| Crystal | Symmetry | Case | Functional | Remark | Result | experimental value |
|---|---|---|---|---|---|---|
| TlICl$_4$ | Cccm | - | DFT-r2SCAN | - | theoretical band gap 1.4 eV | - |
| GaLu$_3$O$_6$ | Cmc2$_1$ | - | DFT-HSE06 | - | E$_f$ -3.2 eV/atom | - |
| Sr2SbI | P63/mmc | - | DFT-HSE06 | - | theoretical band gap 1.8 eV | - |
| Si$_4$As$_2$S$_{11}$ | C2 | - | DFT-r2SCAN | - | volume per atom 41 Å³/atom | - |
| NiO$_2$H | Cm | - | r2SCAN+U | - | crystallographic density D$_x$ 4.64 g/cm^3; signed distance to the hull of all other phases (positive above) 40 meV per atom | NiO2H (β): density = 4.62 g/cm³ (powder, X-ray diffraction) |
| AuLaAs$_2$ | P2$_1$/m | - | DFT-r2SCAN | - | volume per atom 23 Å³/atom | - |
| Ru$_3$TbB$_2$ | P6/mmm | - | DFT-PBE | 4f moments left out | net spin moment 0.0 μB/atom | - |
| TaNiPt | Pbcm | temperature: 1600 | PET-MAD, by classical dynamics at 300 K | - | linear thermal expansion coefficient at 300 K from molecular dynamics with a universal interatomic potential 9.8 ×10⁻⁶ K⁻¹ | - |
| TiMgLi$_2$O$_4$ | P2/c | - | DFT-r2SCAN | - | crystallographic density D$_x$ 3.51 g/cm^3; signed distance to the hull of all other phases (positive above) -4 meV per atom; cohesive energy 5.51 eV/atom | - |
| WB$_2$PS$_3$ | P$\bar{3}$m1 | - | r2SCAN+rVV10 | - | E$_f$ -0.6 eV/atom | - |
| In$_9$Ni$_2$K | P6/mmm | - | DFT-r2SCAN | - | crystallographic density D$_x$ 6.88 g/cm^3; signed distance to the hull of all other phases (positive above) 10 meV per atom; cohesive energy 2.84 eV/atom; total density of states (TDOS) at E$_F$ 0.30 per eV per atom | - |
| Pt$_2$Li$_2$S$_5$ | C2/m | - | r2SCAN+rVV10 | - | theoretical lowest direct bandgap 1.24 eV | - |